First-principles data

amorphous InGaZnO4 of low density (5.24 g/cm³), O atom (bonded to 1 In, 1 Ga and 1 Zn; 2.47 Å from the defect) at interstitial H (charge +1; as a hydroxyl; nearest metals Ga at 2.3 Å, Zn at 2.6 Å, In at 2.6 Å, Zn at 3.1 Å and Zn at 3.4 Å) / HSE06 on r²SCAN geometries (remark: such values missed their lab check; a learned potential made the glass) / electric quadrupole coupling constant C_Q of the O-17 nucleus: 4.87 MHz